When O diffusion along the coincidence interface of W(001) with TiN(001) (matched at 8:9 surface cells, rotated by 45°, TiN strained by -0.2% and -0.2%) is calculated with PBEsol (remark: the same calculation in r2SCAN missed its lab check; an idealized interface), the O interstitial migration barrier along [010] is 1.64 eV and the O interstitial migration barrier along [$\bar{1}$00] is 1.64 eV.